DFT results

DFT-LDA gives KNaMnH6 in F-43m, no. 216 (remark: doubtful: the cell and its end members may not have kept one structure) a formation energy referenced to the Fm-3m phases of K2MnH6 and Na2MnH6 of 15.34 meV per atom.